Simulation summary

YCuSb2 (P4/nmm, no. 129), 121Sb Mössbauer resonance by r2SCAN -> average Mössbauer isomer shift (IS) referenced to InSb 0.20 mm/s
Ba8AuSb5 (I-4, no. 82), 121Sb Mössbauer resonance by r2SCAN+rVV10 -> average Mössbauer isomer shift (IS) referenced to InSb 1.11 mm/s